lutetium orthoaluminate (LuAlO$_3$) (space group R3c, rhombohedral) was studied in r²SCAN, where its average volume per atom equals 10.0 Å^3/atom.